{"formula": "Mg5ZnSe6", "sg": "C2/m, No. 12", "xc": "GGA-PBEsol", "K0 [GPa]": 68}
{"formula": "CoAuCu", "sg": "P3m1", "xc": "r2SCAN meta-GGA", "total magnetic moment per atom [Bohr magnetons per atom]": 0.00}
{"formula": "Pb2ZrHfO6", "sg": "P4mm, No. 99", "xc": "SevenNet-l3i5 (machine-learned potential)", "remark": "without LO-TO splitting", "ω_max(Γ) [cm^-1]": 716}
{"formula": "CdMnO2", "sg": "R-3m, No. 166", "case": "(0001) biaxial strain, ε = +1.2%", "xc": "SevenNet-l3i5 (machine-learned potential)", "ΔE vs. the undeformed cell [meV per atom]": 1.987, "half-trace of the in-plane stress tensor (compression negative) [GPa]": 2.119}